We ran r2SCAN on a two-dimensional structure of FeGeOSe in Pca21 (2-layer slab) (remark: not the ground state; doubtful: the cells may differ in a second way, such as a distortion that only some of them made, so their differences needn't come from the stated change) and found that its ionization energy is 4.62 eV.

We ran HSE06 on the 3C-Ag (311) surface (12.2 Å slab) and found that its computed band gap is 0.00 eV. In experiments on bulk Ag (Fm-3m), the band gap is 0 eV (a metal, no gap).

When the Al3AgTa2 (10-10) surface in P63/mmc (9.0 Å slab) is calculated with r2SCAN, the nearest-neighbor distance averaged over all atoms is 2.611 Å, the film thickness (nucleus to nucleus) is 8.067 Å and the shortest interatomic distance is 2.379 Å.

We ran HSE06 on the Ni2Sc3Mg (110) surface in P4/mmm (4.4 Å slab) and found that its work function φ is 3.14 eV.

We ran LDA on a two-dimensional structure of AsP5 in Cm (1 ML) and found that its computed band gap is 0.76 eV.

When Sr2AgO2Br in R-3m is calculated with CAM-B3LYP, the computed widest band gap in the vicinity of the Fermi level is 7.332 eV and the computed electronic gap between occupied and empty levels is 7.332 eV.

When the double perovskite BiLuSr2O6 (010) surface (8.9 Å slab) is calculated with HSE06, the E_vac − E_CBM is 4.09 eV.

We ran v2-sregTM on the neutral germanium vacancy (VGe) in Lu5Ge3O in P63/mcm (36-atom supercell) and found that its DOS within ~0.4 eV of EF is 0.454 states/eV per atom.

When a neutral hydrogen interstitial defect (H_i) in WSTe in P-6m2 (24-atom supercell) is calculated with rVV10 (remark: doubtful: the moment doesn't fit the electron count, so bands are partly filled on this k-mesh), the net μ_spin per cell is 0.506 μB and the maximum local spin moment is 0.084 μB.

We ran BEEF-vdW on magnesium on the indium site (MgIn) (site 3 of 5) in SnIn12Ca3 in P4/mmm (1 out of 24) and found that its DOS within ~0.4 eV of EF is 0.492 states/eV per atom.

We ran r2SCAN on a film with its surfaces parallel to the (001) planes of Pd2MgAs (around 8 Å in thickness, indices relative to the ordered structure's axes, outermost Mg exchanged for Zn) and found that its work function φ is 4.92 eV.

We ran mBEEF on potassium on the sodium site (KNa) in Ag2ThNa2Se4 in C2/m (1 out of 8) and found that its computed widest band gap in the vicinity of the Fermi level is 1.675 eV and its computed electronic gap between occupied and empty levels is 1.675 eV.